Computed values

r²SCAN+rVV10 predicts that a free-standing Hf₀.₅Zr₀.₅O₂ slab (parent phase: polar orthorhombic Pca21, orientation: (111), cation layers: 6) (polar along c, Hf and Zr ordered in alternate layers, positive face carrying 1 extra OH⁻ and negative face 1 extra H⁺ per 45 Å²) (remark: not checked against measurements) has an average cation–OH bond length for 2-fold coordinated OH on the negative polar surface of 2.20 Å and a mean q_Bader of OH bound to 2 cations (P− surface) of -0.71 e.